Computed values

| Compound | Symmetry | Case | Method | Remark | Result |
|---|---|---|---|---|---|
| tetragonal CaZn<sub>2</sub>Al<sub>2</sub>(100) slab | I4/mmm | d<sub>slab</sub> = 6.1 Å | PBEsol | - | surface formation energy 1.20 J/m2 |
| tetragonal Cu<sub>2</sub>InGaS<sub>4</sub> | I-42m | - | GW (G₀W₀@r²SCAN) | - | calculated largest spacing between adjacent energy levels near the Fermi level 0.940 eV; calculated energy gap between occupied and unoccupied states 0.940 eV |
| trigonal Fr<sub>2</sub>BiF<sub>6</sub>(10-10) slab | P-3m1 | d<sub>slab</sub> = 11.4 Å | r²SCAN | doubtful: the average over energy may be far from the value at the Fermi level itself, and can even change the other way | average DOS within approximately ±0.2 eV of the Fermi level 0.575 states/eV per atom |
| tetragonal Ba<sub>4</sub>Ru<sub>4</sub>As<sub>3</sub>P | I4mm | - | HSE06 | - | average DOS within approximately ±0.4 eV of the Fermi level 0.465 states/eV per atom; mixing energy relative to BaRuP and BaRuAs in the P4/nmm structure 0.430 meV atom⁻¹ |
| monoclinic TaMoAs<sub>4</sub> | Cm | zirconium dopant on a tantalum site, 1-in-6 replacement | PBEsol | - | substitutional energy -0.92 eV |
| tetragonal Ti<sub>2</sub>Si | I4/mcm | carbon dopant on a silicon site, 1-in-8 replacement | LDA | - | average DOS within approximately ±0.4 eV of the Fermi level 0.712 states/eV per atom |
| Cu2PSe4 | I-42m | (101) surface, 9.7 Å film | r²SCAN+SOC | - | average DOS within approximately ±0.2 eV of the Fermi level 0.778 states/eV per atom |
| Ga2PAs | P4/mmm | - | r²SCAN | - | average DOS within approximately ±0.4 eV of the Fermi level 0.476 states/eV per atom; Hill-averaged shear modulus G<sub>H</sub> 30.34 GPa; Young's modulus (Voigt–Reuss–Hill average) 81.72 GPa; single-crystal elastic constant C11 123.6 GPa; single-crystal elastic constant C12 79.38 GPa; single-crystal elastic constant C13 58.18 GPa |